Calculated properties

crystal	system	functional	shortest adsorbate-surface F(ads)···Ni(surf) contact (non-bonded) [Å]	largest change in d(C–F) from the free to the adsorbed molecule [Å]
CF4 adsorbed on the clean Ni(111) surface	coverage 1.20 per nm², intact	r²SCAN+rVV10	3.15	0.002